GGA-PBEsol gives LiH [#225] (under biaxial strain of +2% in the (001) plane, other dimensions fixed) a mean NN distance of 1.987 Å, a shortest bond length from Li to its first coordination sphere of 1.987 Å and a longest Li–X distance (X = first-shell neighbor) of 2.026 Å.
GGA-PBEsol gives a freestanding sheet of CrTe2 (uniaxial strain of +0.8% parallel to the shortest primitive vector) a mean NN distance of 2.656 Å, a thickness excluding van der Waals radii of 3.287 Å, a shortest bond length from Te to its first coordination sphere of 2.656 Å, a longest Te–X distance (X = first-shell neighbor) of 2.661 Å and an in-plane strain perpendicular to the loading direction of -0.303 %.
GGA-PBEsol gives NiCoMn2 [#10] (under biaxial strain of +2.4% in the (001) plane, other dimensions fixed) a mean NN distance of 2.462 Å, a shortest bond length from Co to its first coordination sphere of 2.462 Å and a longest Co–X distance (X = first-shell neighbor) of 2.481 Å.
r²SCAN predicts that TaSiC2 [#6] (-2.25% [001] uniaxial strain, lateral dimensions fixed) has a mean NN distance of 1.925 Å, a shortest bond length from Ta to its first coordination sphere of 2.010 Å and a longest Ta–X distance (X = first-shell neighbor) of 2.151 Å.
GGA-PBEsol predicts that CrHf3N4 [#12] (fixed Ti3CrN4 cell) has a mean NN distance of 2.038 Å and an average nearest-neighbor distance at the 6-coordinate Hf site of 2.103 Å.
GGA-PBE predicts that Pt2SnHfS8 [#12] (fixed TiSnPt2S8 cell) has a mean NN distance of 2.439 Å and an average nearest-neighbor distance at the 6-coordinate Hf site of 2.547 Å.
PBE+D3(BJ) predicts that BiAsSb6Se12 [#6] (under biaxial strain of +1% in the (001) plane, other dimensions fixed) has a mean NN distance of 2.798 Å, a shortest bond length from Bi to its first coordination sphere of 2.908 Å and a longest Bi–X distance (X = first-shell neighbor) of 2.979 Å.
r²SCAN gives a freestanding sheet of MoS2 (+1.2% in-plane biaxial strain) a mean NN distance of 2.415 Å, a thickness excluding van der Waals radii of 3.081 Å, a shortest bond length from S to its first coordination sphere of 2.415 Å and a longest S–X distance (X = first-shell neighbor) of 2.415 Å.
GGA-PBE gives AlNiFeRu [#216] (+1.6% [111] uniaxial strain, lateral dimensions fixed) a mean NN distance of 2.550 Å, a shortest bond length from Al to its first coordination sphere of 2.548 Å and a longest Al–X distance (X = first-shell neighbor) of 2.595 Å.
GGA-PBE predicts that FePtPdNi [Cmmm] (+1.5% biaxial strain in the (001) plane, other dimensions held) has a mean NN distance of 2.626 Å, a shortest bond length from Ni to its first coordination sphere of 2.580 Å and a longest Ni–X distance (X = first-shell neighbor) of 2.858 Å.
GGA-PBEsol predicts that Mo3SiO4 [#44] (fixed Ti3SiO4 cell) has a mean NN distance of 2.092 Å and a mean first-shell distance at the Mo site of 2.080 Å.
PBE+D3(BJ) predicts that Bi4O3Se3 [#5] (fixed Bi4O3S3 cell) has a mean NN distance of 2.425 Å and a mean first-shell distance at the Se site of 2.818 Å.
r²SCAN predicts that a freestanding sheet of ZrHfO4 has a mean NN distance of 2.093 Å, a thickness excluding van der Waals radii of 1.910 Å, a unit cell dimension a of 3.244 Å, a lattice parameter b of 5.619 Å and an average nearest-neighbor distance at the 3-coordinate O site of 2.102 Å.
GGA-PBEsol gives Bi2SnSr [#139] (+1.6% [110] uniaxial strain, lateral dimensions fixed) a mean NN distance of 3.419 Å, a shortest bond length from Bi to its first coordination sphere of 3.416 Å and a longest Bi–X distance (X = first-shell neighbor) of 3.637 Å.
GGA-PBEsol predicts that InTlSeTe [#46] (under biaxial strain of +2% in the (010) plane, other dimensions fixed) has a mean NN distance of 2.897 Å, a shortest bond length from Tl to its first coordination sphere of 3.494 Å and a longest Tl–X distance (X = first-shell neighbor) of 3.571 Å.
GGA-PBEsol predicts that Ba4Mg2In2Si3Ge [Fmm2] (+1% uniaxial strain along [001], other dimensions held) has a mean NN distance of 2.951 Å, a shortest bond length from Ba to its first coordination sphere of 3.587 Å and a longest Ba–X distance (X = first-shell neighbor) of 3.657 Å.